First-principles data

| Formula | Symmetry | Case | Method | Remark | Result |
|---|---|---|---|---|---|
| Zn2SiGeP4 | Pc, #7 | 2 + 2 superlattice | PBEsol | - | density of states within about 0.4 eV of the Fermi level 0.152 states/eV per atom |
| SnGeSe4 | I-4, #82 | 1 + 1 superlattice | r²SCAN+D3(BJ) | doubtful: it includes the strain energy of another functional's geometry | formation energy -0.34 eV per atom |
| ScCo2AlGa | Cmmm | 1 + 1 superlattice | HSE06 | doubtful: it includes the strain energy of another functional's geometry | formation energy -0.15 eV per atom |
| BiAgSrS3 | P2_1/m, #11 | - | PBEsol | - | formation energy -0.90 eV per atom |